crystal  case  method  remark  Mo 3d5/2 binding energy (referenced to the Fermi level, calibrated to one measured line) [eV]  Mo 3d5/2 core-level shift with respect to the substrate line [eV]  Mo 3d5/2 XPS shift due to initial-state effects, measured from the substrate's own peak [eV]  screening component of the substrate-referenced molybdenum 3d5/2 binding-energy shift [eV]
bare Mo(110) surface  surface Mo atom (bonded to 10 Mo, and to S of the adsorbate; level with the adsorbate-free surface's top heavy atom) beside reacted SF4 (split into S (on Mo) and 4 × F (on Mo)), coverage 0.89 per nm²  r2SCAN ΔSCF on r2SCAN+rVV10 geometries  its lab check passed, but had no case like this; other products may be lower  227.78  -0.11  -0.03  -0.08